Formula; Symmetry; Case; Method; Remark; P 2p XPS chemical shift relative to the defect-free host [eV]; P 2p initial-state CLS vs. defect-free bulk [eV]; Screening contribution to the P 2p binding-energy shift with respect to the pristine crystal [eV]
zinc-blende gallium phosphide; No. 216; Cu dopant on a Ga site (Cu_{Ga}), charge -2, atom: P with 1 Cu at 2.27 Å and 3 Ga at 2.32 Å, 2.3 Å from the defect; r²SCAN ΔSCF; "such values missed their lab check, which had only other elements; one k-point can split like atoms by about 0.3 eV"; -1.04; -1.07; 0.03